Computed values

At the r2SCAN+rVV10 with HSE06 band edges level, an Ag₃Sn(100) contact on cubic ZrO₂(111) (remark: this method failed a lab check: a barrier's change between two metals on one substrate) shows an electron barrier of 1.25 eV and a hole barrier of 3.75 eV.

According to r2SCAN+rVV10 with HSE06 band edges, a TiAl₃(101) contact on Ge₂As₂Te₅(0001) (remark: this method failed a lab check: a barrier's change between two metals on one substrate) has an electron barrier of 0.0294 eV and a hole barrier of 0.422 eV.